First-principles data

1. cubic SnNb6Sb(2 0 1) surface [Pm-3]: r²SCAN surface energy σ 2.1 J/m²
2. tetragonal Au5RbP2 [I4/mmm]: r²SCAN formation energy -0.2 eV/atom
3. CaFe2O4-type In2SrO4: an optimally tuned hybrid (PBE-based, with a spin-orbit correction) calculated optimally tuned hybrid-functional separation between the lowest direct gap and the fundamental gap 0.06 eV
4. orthorhombic Li2NaCl3 [Cmc2_1]: r²SCAN magnetic moment per atom 0.0 μB per atom
5. rhombohedral SnTi3Ba4O12 [R3m]: r2SCAN+rVV10 magnetic moment per atom 0.0 μB per atom
6. tetragonal GaInBeSe4 [I-4]: r²SCAN ρ 5.02 g/cc, formation energy with respect to competing phases 2 meV atom⁻¹, crystal binding energy relative to isolated atoms 3.51 eV/atom
7. Cs2Nb3Sn5I [P-6m2]: GGA-PBEsol ρ 5.37 g/cc, density of states at the Fermi level 0.51 per eV per atom
8. trigonal Al2AcSi2 [P-3m1]: GGA-PBEsol room-temperature resistivity 18 μΩ-cm